1. a single Ni adatom on Ru(10-10): DFT-PBEsol distance to the nearest Ru atom (at its lowest site) 2.44 Å, height above the clean surface's outermost atom (at its lowest site) 1.36 Å, Bader charge (at its lowest site) 0.03 e, magnitude of its Hirshfeld spin moment (at its lowest site) 0.00 μB